First-principles data

At the r²SCAN+rVV10//rev-vdW-DF2 level, SiHCl3 on δ-Ni2Si(100) in the b < a < c setting, Ni-terminated, precovered with Si (13.4 nm⁻²) (1.05 nm² surface supercell) (remark: the same calculation in rev-vdW-DF2 missed its lab check on clean surfaces; an adsorbed state may be short-lived; it may split as it lands; it binds differently on the clean surface) shows a change in adsorption energy from the clean surface (positive if weaker) of 1.33 eV.
According to RPBE//rev-vdW-DF2, adsorbed SiH4 on Si-terminated Mo3Si(110) carrying 5.9 pre-adsorbed I per nm² (1.35 nm² surface supercell) (remark: the same calculation in rev-vdW-DF2 missed its lab check on clean surfaces; it binds differently on the clean surface) has a change in adsorption energy from the clean surface (positive if weaker) of 0.91 eV.